1. Sc-Ti-Ga compound Sc2TiGa in P4/mmm, tetragonal: HSEsol elastic constant C13 79.08 GPa, elastic constant C33 111.6 GPa, elastic constant C44 100.8 GPa, Poisson's ratio (Hill average) 0.248, longitudinal speed of sound in a polycrystal 5.993 km/s, transverse speed of sound in a polycrystal 3.471 km/s